Computed values

According to PBEsol ΔSCF on r2SCAN+rVV10 geometries, an I atom (in H2ISi; bonded to Si) of reacted SiH2I2 (split into H2ISi (on N) and I (with no bond to the surface)) on Si(100)-(2×1) slab with one NH2 at the same end of every dimer in a row and one H at the opposite end (at a coverage of 0.85/nm²) (remark: its lab check passed, but had no case like this; other products may be lower) has a BE(I 3d5/2) relative to E_vac of the surface prior to adsorption (single-line experimental calibration) of 624.83 eV.

According to r2SCAN ΔSCF on r2SCAN+rVV10 geometries, an I atom (bonded to 3 Cu of the surface; one of 2 alike) of reacted BI3 (split into BI (on Cu) and 2 × I (on Cu)) on adsorbate-free Cu(111) (at a coverage of 1.14/nm²) (remark: its lab check passed, but had no case like this; other products may be lower) has an E_B(I 3d5/2) (E_F = 0, calibrated to one experimental line) of 619.33 eV.

At the PBEsol ΔSCF on r2SCAN+rVV10 geometries level, an I atom (bonded to Hf of the surface) of intact adsorbed SiI4 on surface-hydroxylated m-HfO2(-111) (2.3 OH_t and 2.3 OH_br per nm²) (at a coverage of 0.76/nm²) (remark: its lab check passed, but had no case like this; partly dissociated, with a bond stretched by over 18%; at best metastable, as a reacted form is lower) shows a BE(I 3d5/2) relative to E_vac of the surface prior to adsorption (single-line experimental calibration) of 624.09 eV.